Simulation summary

Q: What does r2SCAN+rVV10 give for Bi₃MgCa (Pbcm, #57)?
A: The N(E_F) with SOC is 0.50 per eV per atom.